Calculated properties

Within PBEsol+DMFT, tetragonal MnFeAu₄Ga₂ (P4/mmm) (in the unit cell of MnFePt₄Ga₂) is found to have a largest lasting moment of a d shell in the paramagnet of 3.480 μB and a largest instantaneous moment of a d shell of 3.624 μB.
In experiments on unstrained TiSi (Pnma), the density is 4.21 g/cm³ (X-ray). orthorhombic titanium monosilicide (TiSi) (Cmmm) (+1% uniaxial deformation along [001]) was studied in r2SCAN, where its lattice constant a equals 3.642 Å, its lattice constant b equals 4.119 Å, its lattice constant c equals 3.843 Å, its density equals 4.374 g/cm³, its mean distance to the nearest neighbour equals 2.647 Å and its shortest distance from Si to its first shell of neighbours equals 2.647 Å.
trigonal TiWMoSe₆ (P3m1) was studied in rVV10, where its shear modulus (Hill average) equals 26.80 GPa, its Young's modulus (Hill average) equals 67.65 GPa, its elastic constant C11 equals 148.0 GPa, its elastic constant C12 equals 43.69 GPa, its elastic constant C13 equals 16.33 GPa and its elastic constant C33 equals 49.19 GPa.
Experiment gives LuAgMo2O8 (scheelite-type, I41/a) a band gap of 3.08 eV. LuAgMo2O8 (P-3m1) was studied in r²SCAN+rVV10, where its theoretical band gap equals 3.38 eV.
Within PBEsol, BaCoSeSO8 (Cm) (spins parallel) is found to have a lattice constant a of 8.271 Å, a lattice constant b of 5.384 Å, a lattice constant c of 7.685 Å, a density of 4.241 g/cm³ and a mean distance to the nearest neighbour of 1.703 Å.
In the lab, Fe3Pt (Cu3Au type, Pm-3m) shows an ordered moment of 2.7 μB (for Fe, 4.2 K, atomically ordered). Within LDA (VWN), monoclinic Fe₃Pt (P2/m) is found to have a density of states within about 0.2 eV of the Fermi level of 0.866 states/eV per atom, a mean Fermi velocity of 3.264 10⁵ m/s, a spin polarisation near the Fermi level of -38.54 % and a largest spin moment on one atom of 2.657 μB.
NiRhPdGa (F-43m) (-1% biaxial strain in the (001) plane) was studied in PBEsol, where its net magnetic moment equals 0.20 μB/atom.
zinc-blende beryllium sulphide ((001) biaxial strain, ε = +2%) was studied in PBEsol, where its mean electron effective mass equals 0.37 m_e.
Within rVV10, triclinic C₄₂F₂₈ (P1̄) is found to have a theoretical band gap of 1.31 eV.
Ba4CoCuSi6 (Fmm2) was studied in PBEsol+DMFT, where its largest lasting moment of a d shell in the paramagnet equals 0.507 μB, its largest instantaneous moment of a d shell equals 1.430 μB and its mass enhancement of the quasiparticles equals 1.312.
monoclinic Ga₅NPAs₃ (Cm) (external pressure of 8 GPa) was studied in r2SCAN, where its volume equals 18.1 Å³/atom.
Within WC, modified-fluorite ruthenium(IV) oxide is found to have a density of states within about 0.4 eV of the Fermi level of 0.569 states/eV per atom.